Simulation summary

1. Mn₆Ti₅Ge₇O₃₀ in P-1, No. 2: r2SCAN+U magnetic moment per atom 0.00 μB per atom